| crystal | symmetry | case | functional | result |
|---|---|---|---|---|
| CoFe2Pt3 | P2/m | - | LDA | formation enthalpy -0.12 eV/atom |
| MgSSe4Zn4 | I-4m2 | +1% uniaxial strain along [001] | PBEsol | total energy per atom referenced to zero strain 0.329 meV atom⁻¹; uniaxial normal stress (compression negative) 0.477 GPa |